Calculated properties

Within HSE06, monoclinic S7Te (P2_1/c) is found to have a theoretical bandgap energy of 2.51 eV.
Within r2SCAN+U, monoclinic Fe6GaIn7O21 (Pm) is found to have a theoretical bandgap energy of 2.00 eV.
tetragonal BaSb2Te4 (I-42d) was studied in HSEsol, where its theoretical bandgap energy equals 1.42 eV.
tetragonal IrSbZn2 (P4_2nm) was studied in r2SCAN+rVV10, where its theoretical bandgap energy equals 0.00 eV.
monoclinic As2Te3 (P2_1/m) (nonmagnetic calculation) was studied in r2SCAN+rVV10, where its theoretical bandgap energy equals 0.26 eV. As measured, As2Te3 (monoclinic, C2/m) has a band gap of 1.0 eV (0 K).
Within PBEsol, Ti2Co3CuGa2 (Pn-3m) is found to have a theoretical bandgap energy of 0.00 eV.
triclinic Cr2PdSe4 (P-1) was studied in r2SCAN+rVV10, where its theoretical bandgap energy equals 0.00 eV.
triclinic Be3(BO3)(CO3)(OH) (P1) was studied in HSE06, where its theoretical bandgap energy equals 7.44 eV.
Within r²SCAN, triclinic B3BaIr5 (P1) is found to have a theoretical bandgap energy of 0.00 eV.
Within r²SCAN, orthorhombic Ge3InN5 (Pna2_1) is found to have a theoretical bandgap energy of 2.04 eV.
Within GW (G0W0@HSE06), cubic As4Be4Sn5 (F-43m) (start: HSE06) is found to have a theoretical bandgap energy of 3.04 eV.
BN (F-43m) was studied in HSEsol, where its theoretical bandgap energy equals 5.72 eV. Experiment gives it a band gap of 6.4 eV (zincblende, 300 K, indirect).
Within r2SCAN+U+rVV10, monoclinic Bi2O5Si2 (C2) (nonmagnetic calculation) is found to have a theoretical bandgap energy of 0.00 eV.
Within r²SCAN, tetragonal CMn3Ti (P4/nmm) is found to have a theoretical bandgap energy of 0.00 eV.
Within r2SCAN+rVV10, trigonal Ni2Sb2Te5 (P3) is found to have a theoretical bandgap energy of 0.00 eV.
Within r2SCAN+rVV10, hexagonal TaTe5Y2 (P6_3/mmc) is found to have a theoretical bandgap energy of 0.00 eV.
tetragonal CoGa6O (P-4) was studied in r²SCAN, where its theoretical bandgap energy equals 0.00 eV.
cubic AlN (Pm-3n) was studied in DD-r2SCANH, where its theoretical bandgap energy equals 5.04 eV. In the lab, AlN (wurtzite, P63mc) shows a band gap of 6.2 eV (298 K).
Within r²SCAN, rhombohedral Mo4Si (R-3m) is found to have a theoretical bandgap energy of 0.00 eV.
Mg3Mn2N4 (Pmmn) was studied in r²SCAN, where its theoretical bandgap energy equals 0.00 eV.
BeSiN2 (P3m1) was studied in r²SCAN, where its theoretical bandgap energy equals 4.35 eV.
Within r²SCAN, tetragonal Ba3RhSe5 (P4/mbm) is found to have a theoretical bandgap energy of 0.00 eV.
monoclinic BaCa2O3 (P2_1/m) was studied in r²SCAN, where its theoretical bandgap energy equals 3.18 eV.
alpha-hexacelsian (Al2BaO8Si2) was studied in HSE06, where its theoretical bandgap energy equals 6.75 eV.
orthorhombic AgF4K (Cmcm) (start: r²SCAN) was studied in GW (G0W0@r2SCAN), where its theoretical bandgap energy equals 6.50 eV.
CaBi2SiO6 (P42/mcm) was studied in r²SCAN, where its theoretical bandgap energy equals 1.49 eV.
monoclinic BiScSe3 (P2_1/m) was studied in r2SCAN+rVV10, where its theoretical bandgap energy equals 1.68 eV.
Within r²SCAN, orthorhombic FeInO3 (Pna2_1) is found to have a theoretical bandgap energy of 1.91 eV.
tetragonal Ba2Ru2Sb4Zn (P4/nmm) was studied in r²SCAN, where its theoretical bandgap energy equals 0.00 eV.
Within r²SCAN, orthorhombic La3RuSn (Pnma) is found to have a theoretical bandgap energy of 0.00 eV.
spinel Fe2MgO4 was studied in r2SCAN+U, where its theoretical bandgap energy equals 1.99 eV.
Within HSE06, triclinic CsF40In6N2O4RbSc6 (P-1) is found to have a theoretical bandgap energy of 5.62 eV.